Crystal  Space group  Method  Result
monoclinic La₂IrSn₂  C2/m, monoclinic  r²SCAN  electrons per atom (filled shells, Sn 5s) 1.4; band centre from the Fermi level (filled shells, Sn 5s) -7.46 eV; electrons per atom (filled shells, Sn 5p) 2.8; band centre from the Fermi level (filled shells, Sn 5p) -2.23 eV
monoclinic CaRu(PO₄)₂  C2/m, monoclinic  r²SCAN  electrons per atom (filled shells, Ru 4d) 5.9; band centre from the valence band top (filled shells, Ru 4d) -3.44 eV; electrons per atom (filled shells, P 3p) 1.0; band centre from the valence band top (filled shells, P 3p) -6.26 eV; electrons per atom (filled shells, O 2p) 5.0; band centre from the valence band top (filled shells, O 2p) -4.16 eV